First-principles data

r²SCAN predicts that the triclinic V8O15 (-111) surface in No. 2 has a surface energy of 0.98 J/m².